Computed values

rock salt MgS, +3% isotropic strain within the (001) plane | PBE+D3 | static relative permittivity 20.8 [experiment: unstrained MgS (rock salt, Fm-3m): static permittivity = 11]
GeC [Imm2, orthorhombic] | r2SCAN+D3(BJ) (remark: doubtful) | b 13.40 Å
GaAlAsSb [R3m] | PET-OMat-S (machine-learned potential) | elastic stiffness coefficient c44 28.66 GPa | Poisson's ratio from the Hill-averaged bulk and shear moduli 0.252 | empirical Vickers hardness estimate 4.673 GPa | isotropic aggregate VP 4.552 km/s | aggregate shear-wave velocity VS 2.622 km/s | θD^el 288.7 K
HfTiO4 [P4/mmm, tetragonal] | DFT (PBEsol) | lattice parameter a 3.472 Å | unit cell dimension c 4.910 Å | calculated density 8.144 g cm⁻³ | average nearest-neighbor distance 2.112 Å [experiment: HfTiO4 (Pbcn): density = 7.21 g/cm³]